DFT results

DFT-r2SCAN predicts that Cl_S-Ag_Zn in cubic ZnS (lowest-energy configuration for each charge state) (remark: not checked against measurements) has a lowest principal value of the defect elastic dipole, q = +1, Fermi energy at the valence-band maximum (expansion positive) of 3.6 eV, a middle eigenvalue of the elastic dipole tensor, charge state +1, E_F at the valence band maximum (positive for lattice expansion) of 7.4 eV and a maximum eigenvalue of the elastic dipole tensor P_ij for q = +1 and E_F = E_VBM (positive = expansive) of 9.0 eV.
DFT-HSE06 predicts that Y_Zr-N_O in ordered Hf0.5Zr0.5O2 (space group No. 7) (ordered alloy, lowest-energy configuration for each charge state) (remark: the supercell may bias an open shell's anisotropy; not checked against measurements) has a lowest principal value of the defect elastic dipole, q = +1, Fermi energy at the valence-band maximum (expansion positive) of 7.9 eV, a middle eigenvalue of the elastic dipole tensor, charge state +1, E_F at the valence band maximum (positive for lattice expansion) of 15.5 eV and a maximum eigenvalue of the elastic dipole tensor P_ij for q = +1 and E_F = E_VBM (positive = expansive) of 23.6 eV.
DFT-r2SCAN predicts that Ni_Si in zinc-blende Si0.5Ge0.5 (space group No. 216) (ordered alloy, lowest-energy configuration for each charge state) (remark: not checked against measurements) has a lowest principal value of the defect elastic dipole, q = +1, Fermi energy at the valence-band maximum (expansion positive) of -4.5 eV, a middle eigenvalue of the elastic dipole tensor, charge state +1, E_F at the valence band maximum (positive for lattice expansion) of -4.5 eV and a maximum eigenvalue of the elastic dipole tensor P_ij for q = +1 and E_F = E_VBM (positive = expansive) of 1.9 eV.
DFT-HSE06 gives Fe_Ga-Cd_Ga in GaN (lowest-energy configuration for each charge state) (remark: the spin is unsure; not checked against measurements) a lowest principal value of the defect elastic dipole, q = +1, Fermi energy at the valence-band maximum (expansion positive) of 7.7 eV, a middle eigenvalue of the elastic dipole tensor, charge state +1, E_F at the valence band maximum (positive for lattice expansion) of 10.2 eV and a maximum eigenvalue of the elastic dipole tensor P_ij for q = +1 and E_F = E_VBM (positive = expansive) of 13.9 eV.
DFT-HSE06 gives N_O-Al_Zr in monoclinic ZrO2 (space group No. 14) (lowest-energy configuration for each charge state) (remark: not checked against measurements) a lowest principal value of the defect elastic dipole, q = +2, Fermi energy at the valence-band maximum (expansion positive) of -6.6 eV, a middle eigenvalue of the elastic dipole tensor, charge state +2, E_F at the valence band maximum (positive for lattice expansion) of 0.6 eV and a maximum eigenvalue of the elastic dipole tensor P_ij for q = +2 and E_F = E_VBM (positive = expansive) of 2.9 eV.
DFT-r2SCAN gives N_C-Be_C in diamond (C) (lowest-energy configuration for each charge state) a lowest principal value of the defect elastic dipole, q = -1, Fermi energy at the valence-band maximum (expansion positive) of 7.7 eV, a middle eigenvalue of the elastic dipole tensor, charge state -1, E_F at the valence band maximum (positive for lattice expansion) of 9.2 eV and a maximum eigenvalue of the elastic dipole tensor P_ij for q = -1 and E_F = E_VBM (positive = expansive) of 9.2 eV.
DFT-r2SCAN gives Zr_Al-B_Al in AlN (lowest-energy configuration for each charge state) (remark: not checked against measurements) a lowest principal value of the defect elastic dipole, q = +1, Fermi energy at the valence-band maximum (expansion positive) of -4.7 eV, a middle eigenvalue of the elastic dipole tensor, charge state +1, E_F at the valence band maximum (positive for lattice expansion) of -2.6 eV and a maximum eigenvalue of the elastic dipole tensor P_ij for q = +1 and E_F = E_VBM (positive = expansive) of 0.5 eV.
DFT-HSE06 gives Ca on Ga's site next to Zr on Ga's site in beta-Ga2O3 (space group C2/m) (in its lowest form at each charge) (remark: the supercell may bias an open shell's anisotropy; not checked against measurements) a lowest principal value of the defect elastic dipole, q = +1, Fermi energy at the valence-band maximum (expansion positive) of 20.6 eV, a middle eigenvalue of the elastic dipole tensor, charge state +1, E_F at the valence band maximum (positive for lattice expansion) of 25.6 eV and a maximum eigenvalue of the elastic dipole tensor P_ij for q = +1 and E_F = E_VBM (positive = expansive) of 28.7 eV.
DFT-HSE06 predicts that P_Si-Mg_Si in β-Si3N4 (lowest-energy configuration for each charge state) (remark: the supercell may bias an open shell's anisotropy; not checked against measurements) has a minimum principal component of the elastic dipole tensor for q = 0 (positive = expansive) of 7.4 eV, a second-largest principal component of the elastic dipole tensor for charge state 0 (positive if the defect expands the lattice) of 10.7 eV and a largest principal value of the elastic dipole tensor in charge state 0 (positive for lattice expansion) of 12.6 eV.
DFT-HSE06 gives Sb_Sn-Ga_Sn in tetragonal rutile SnO2 (lowest-energy configuration for each charge state) (remark: the supercell may bias an open shell's anisotropy; not checked against measurements) a lowest principal value of the defect elastic dipole, q = +1, Fermi energy at the valence-band maximum (expansion positive) of -14.0 eV, a middle eigenvalue of the elastic dipole tensor, charge state +1, E_F at the valence band maximum (positive for lattice expansion) of -10.5 eV and a maximum eigenvalue of the elastic dipole tensor P_ij for q = +1 and E_F = E_VBM (positive = expansive) of -0.6 eV.
DFT-r2SCAN predicts that Ni_i in fluorite CaF2 (in the most stable geometry along its diffusion pathway) (remark: not checked against measurements) has a minimum principal component of the elastic dipole tensor for q = 0 (positive = expansive) of 7.2 eV, a second-largest principal component of the elastic dipole tensor for charge state 0 (positive if the defect expands the lattice) of 13.3 eV and a largest principal value of the elastic dipole tensor in charge state 0 (positive for lattice expansion) of 17.7 eV.
DFT-PBEsol predicts that S on P's site next to a vacancy of P in zinc-blende InP (space group F-43m) (in the lowest form on its migration path) (remark: the pair may not be bound; the same calculation in r2SCAN missed its lab check) has a lowest principal value of the defect elastic dipole, q = +2, Fermi energy at the valence-band maximum (expansion positive) of -6.3 eV, a middle eigenvalue of the elastic dipole tensor, charge state +2, E_F at the valence band maximum (positive for lattice expansion) of -1.4 eV and a maximum eigenvalue of the elastic dipole tensor P_ij for q = +2 and E_F = E_VBM (positive = expansive) of 1.0 eV.